PBEsol+U gives a hole polaron in rutile-type SnO$_2$ strained by +3% and −2% a self-trapping energy E$_{ST}$ of 1.10 eV, an activation barrier for site-to-site hopping of 0.506 eV and an optical depth of the trap of 2.59 eV.
r²SCAN+U ΔSCF, scaled to measurement predicts that LiBaF3 in Pm-3m has an energy of the first 4f → 5d absorption band of Eu²⁺ of 3.54 eV and an energy of the radiative 5d → 4f transition of divalent europium of 3.36 eV.
LDA predicts that Ge(111) terminated with 2/3 As and 1/3 P under −0.5% strain has an energy change upon grafting of 0.322 eV per site, an ionization energy of 5.22 eV and an E$_{vac}$ − E$_{CBM}$ of 5.22 eV.
r²SCAN+rVV10 gives Mg$_2$BeCl$_6$ (11$\bar{2}$1) in No. 162 a specific surface energy of 0.2 J/m2.